Calculated properties

With PBEsol, we obtain for the (10-10) surface of Y3IrPd2Al3 (space group P-62m) (film 6.0 angstroms in thickness) a N(E) within ~0.2 eV of EF of 0.607 states/eV per atom.